{"formula": "MgCdZn2O4", "sg": "Amm2", "xc": "DFT (PBEsol)", "hole eff. mass (directional harmonic avg.) [mₑ]": 0.482}
{"formula": "ordered Ge₀.₇₅Si₀.₂₅O₂", "sg": "#3", "case": "-0.5% isotropic strain within the (001) plane", "xc": "GLLB-SC", "hole eff. mass (directional harmonic avg.) [mₑ]": 1.130}
{"formula": "ordered Mg₀.₃₇₅Zn₀.₆₂₅O", "sg": "#8", "xc": "DFT (PBEsol)", "hole eff. mass (directional harmonic avg.) [mₑ]": 0.703}
{"formula": "BiGaO3", "sg": "R-3c", "xc": "DFT (PBE)", "hole eff. mass (directional harmonic avg.) [mₑ]": 1.081}